Computed values

compound	space group	case	method	work of adhesion at the interface with Cu(001) calculated with the r2SCAN functional [J/m2]	ratio of work of adhesion to work of cohesion for the interface with Cu(001) (DFT-r2SCAN)
TiIr5Si	P4/mmm	partner: Cu(001)	r2SCAN	3.50	1.00